First-principles data

| Formula | Space group | Case | Method | Result | measured |
|---|---|---|---|---|---|
| MgCu2VTe4 | I-42m, no. 121 | on the lattice of MgCu2SnTe4 | DFT-HSE06 | calculated band gap 0.00 eV | - |
| Sc4PdNi2Cu | R-3m, no. 166 | +1.5% shear strain between [0001] and [1-100] | r2SCAN-L | density of electronic states g(E) within roughly 0.2 eV on either side of the Fermi level 0.665 states/eV per atom | - |
| orthorhombic barium metatitanate | - | +4.5% shear strain between [010] and [001] | optPBE-vdW | calculated smallest valence-to-conduction band gap at the same k-point 2.441 eV | unstrained BaTiO3 (tetragonal, P4mm): smallest direct gap 3.13 eV (single crystal, 298 K, from k^2 extrapolation, optical absorption edge) |
| InGa2BN4 | R3m, no. 160 | - | DFT-r2SCAN | volume 11.0 Å³/atom | - |